According to PBEsol, K3BaSe2Br (P4/mmm) (remark: doubtful) has an ε∞ (isotropic average) of 3.866 and a directionally averaged long-wavelength refractive index of 1.966.
According to CHGNet 0.3.0 (machine-learned potential), Mn2AlO4 (Imma) (remark: without LO-TO splitting) has a top zone-centre optical mode of 542 cm^-1.
At the PBEsol level, Pb2HfTiO6 (R3m) shows a bulk modulus of 144 GPa.
According to r2SCAN, Ti2VTa2C5 (R-3m) ((0001) plane strained biaxially by +1.5%) has an E_strained − E_unstrained of 9.020 meV per atom and an average in-plane stress (tensile positive) of 9.107 GPa.
At the PBE level, Co2OTe (P2_1/m) shows a cell volume per atom of 14.0 A^3/atom.
According to PET-OMat-S (machine-learned potential), ordered In0.5Ga0.25Al0.25Sb (P3m1) has a minimum optical phonon frequency ω_min at the Γ point (imaginary modes negative) of 26.29 cm^-1.
At the PBE level, LaFe4C4 (P42/nmc) shows an E_f of 0.22 eV atom⁻¹.
At the PBEsol level, ordered Zr0.5Ti0.5Si (Pmc2_1) (uniaxial strain ∥ [001]: -0.5%) shows a cell volume per atom of 16.0 A^3/atom.